DFT results

According to PBE+D3(BJ), a freestanding sheet of NbSeTe in #186 (layer number N = 1) (remark: doubtful) has a WF of 5.23 eV.

According to PET-OMat-S (machine-learned potential), the (001) facet of molybdenum hemicarbide (Mo2C) in #60 (thickness t = 5.2 Å) has an E_surf of 2.72 J/m2.